CH2 adsorbed on bare Ir(111), coverage 0.98 per nm², intact / r²SCAN+rVV10 (remark: at best metastable, as a reacted form is lower in r2SCAN+rVV10) / closest bonding distance of adsorbate C to surface Ir: 2.06 Å / largest change in C–H bond distance upon adsorption: 0.017 Å